IrAuSn4, (101) film, about 11 Å thick ({111} on the underlying cubic axes), with In for the outermost Sn
functional: DFT-LDA
DOS near EF (about ±0.2 eV): 0.505 states/eV per atom

LiTlSSe in I212121, neutral S vacancy, 32-atom cell, from the pure elements
functional: r²SCAN+SOC
remark: doubtful: it includes the strain energy of another functional's geometry
E_form: 1.48 eV

Zr3Ga3Al, (100)-cut slab, roughly 10 angstroms thick, using the ordered phase's crystallographic axes, outermost aluminum atoms replaced by indium
functional: DFT-LDA
computed Eg: 0.00 eV

tetragonal SrPt2GaAl in I-4m2, Cu(Pt) defect, 1-in-10 replacement
functional: DFT (PBEsol)
DOS near EF (about ±0.4 eV): 0.468 states/eV per atom